DFT results

Crystal, Symmetry, Case, Theory, Remark, Result
amorphous InGaZnO4 surface carrying 6.9 × 10¹⁴ OH/cm², -, "band of the rock of CH3 bonded to C (the 2nd highest in wavenumber of 4 such; one mode per cell) at the reacting site before the step O-AlMe(OiPr)* + H2O → O-Al(OH)(OiPr)* + CH4 (earlier: AlMe2(OiPr) monomer binds at O-H and loses Me as CH4), in-plane cell area of 1.2 nm²", r2SCAN+rVV10, "one small patch, and a learned potential made the glass", share of the named motion in the band 76 %
Ni2Al3, P-3m1, "D513 structure, in shear on (11-20) along [0001], other stresses relaxed", r²SCAN, "the indices depend on the axes' setting, which may be turned 180° about c from the usual one", volume change (at 1.4% shear strain) 0.0 %; volume change (at 3.5% shear strain) 0.1 %; volume change (at 7% shear strain) 0.3 %; volume change (at 10.5% shear strain) 0.6 %; volume change (at 14% shear strain) 1.0 %; volume change (at 17.5% shear strain) 1.5 %
"hydroxyl-terminated β-Ga2O3(010), 5.8 terminal OH and 5.8 bridging OH per nm²", -, "reaction O-GaEt2* + H2O2 → O-GaEt(OEt)* + H2O (oxidant's insertion; following O-H* + GaEt3 → O-GaEt2* + C2H6; the grafted Ga is bonded to one O and one OH of the surface), A = 1.37 nm² per surface cell", rev-vdW-DF2//r2SCAN+rVV10, not checked against measurements, "adsorption energy before reaction (negative if bound) -0.98 eV; reaction energy (from the separated reactants to the separated products) -4.09 eV; reaction energy (from the separated reactants to the separated products, at the best site found) -4.17 eV; reaction energy (from the separated reactants to the adsorbed products, before desorption) -4.64 eV; desorption energy of the gaseous product 0.55 eV"
NaCl-type GaN with 4.17% Li and 8.33% Ti substitution on the cation sublattice, -, "unstressed, disorder represented by a single Ga42Ti4Li2N48 quasirandom cell", HSE06 on r2SCAN+rVV10 geometries, not checked against measurements, highest filled level relative to the wurtzite phase's (aligned at the anions) -0.23 eV; lowest empty level relative to the wurtzite phase's (aligned at the anions) -0.83 eV
4H-SiC, P63mc, "Be on Si's site next to Mg on Si's site, in its lowest form at each charge", HSEsol, the spin is unsure; not checked against measurements, "relaxation volume (charge -1, Fermi level at the valence band top) 5.1 Å³; relaxation volume (charge -1, Fermi level at the conduction band bottom) 4.7 Å³; slope of the formation energy with tensile biaxial strain in the (001) plane (charge -1, Fermi level at the valence band top) -2 meV/%; slope of the formation energy with tensile strain under uniaxial stress along [100] (charge -1, Fermi level at the valence band top, minimum over orientations) -75 meV/%; slope of the formation energy with tensile strain under uniaxial stress along [100] (charge -1, Fermi level at the valence band top, maximum over orientations) 94 meV/%"
amorphous ternary oxide containing gallium and zinc in a mole ratio of 2 to 1, -, "Zn atom (bonded to 4 O; 3.94 Å from the defect) at interstitial H (charge -1; as a hydroxyl; nearest metals Zn at 2.3 Å, Ga at 2.4 Å, Ga at 2.5 Å, Zn at 2.6 Å and Ga at 3.3 Å)", r²SCAN, "such values missed their lab check; a learned potential made the glass; it may ionize in a larger cell; metals trap two of the electrons; the sign means little, as η is near 1", quadrupole coupling C_Q of ⁶⁷Zn 8.8 MHz; field-gradient asymmetry η 0.95
the intermediate in the aqueous cleavage of the Si-Si bond of Si(OH)3-SiH2PH2 (a cluster model of phosphorus-doped silicon) by F⁻, -, "3 further explicit waters, etchant at 1 mol/L, associative path; at this point: adduct", B3LYP-D4/C-PCM, -, Si-Si distance (bond to the leaving group) 2.355 Å; Si-F distance (new bond) 1.785 Å; angle between the new bond and the bond to the leaving group 88 degrees
bimolecular gas-phase exchange WHCl5 + SiH4 → WH2Cl4 + SiH3Cl, -, -, ωB97X-D3(BJ), -, W-Cl distance (reacting bond in the first reactant) 2.28 Å; W-Cl Mayer bond order (reacting bond in the first reactant) 1.12; Hirshfeld charge on the W in the first reactant 0.53 e; Si-H distance (reacting bond in the second reactant) 1.48 Å; Si-H Mayer bond order (reacting bond in the second reactant) 0.96; Hirshfeld charge on the Si in the second reactant 0.29 e
reaction Rh(Me-amd)(CO)2* → Rh(CO)2* + Me-amd* on Rh(111) precovered with 10.2 H per nm², -, "1.57 nm² cell, Me-amd: N,N'-dimethylacetamidinate", optB88-vdW//rev-vdW-DF2, "the same calculation in rev-vdW-DF2 missed its lab check on clean surfaces' barriers; a ligand is bound by another atom than usual; the barrier may be far too high, as the path may not begin at the reactant's lowest pose; DFT didn't follow the whole path", activation barrier from the adsorbed reactant 0.33 eV
non-crystalline SiO2 carrying 4.1 OH per nm² of surface, -, "C atom (in C10H31N5Ta; bonded to 3 H and N; one of 10 alike) of reacted Ta(NMe2)5 (turned into C10H31N5Ta (with H from the slab, on O)), at a coverage of 0.69/nm²", PBEsol ΔSCF on r2SCAN+rVV10 geometries, "not checked against measurements; one small patch, and a learned potential made the glass; the surface is metastable, as it has a lower form; other products may be lower", core-level C 1s binding-energy shift (relative to C bonded to 3 H and N in gaseous Ta(NMe2)5) -0.05 eV
zinc-blende GaAs, -, "Mo substituting for Ga (Mo(Ga)), μ_tot(q = +1) = 2 μB, μ_tot(q = 0) = 1 μB", r²SCAN, the spin is unsure, mass-weighted displacement ΔQ between the charge states (+1/0) 1.07 amu^½ Å; largest displacement of an atom between the charge states (+1/0) 0.03 Å
Si-site C complexed with H in the vicinity of the Si(001)–Si3N4 interface, -, distance from interface 1 into the Si: 3.8 Å, r²SCAN, one site in one model; this method missed its lab check, C-H bond length (charge state +1) 1.104 Å; harmonic C-H stretch wavenumber (charge state +1) 2926 cm-1; anharmonic C-H stretch wavenumber (charge state +1) 2782 cm-1; harmonic C-D stretch wavenumber (charge state +1) 2148 cm-1; anharmonic C-D stretch wavenumber (charge state +1) 2070 cm-1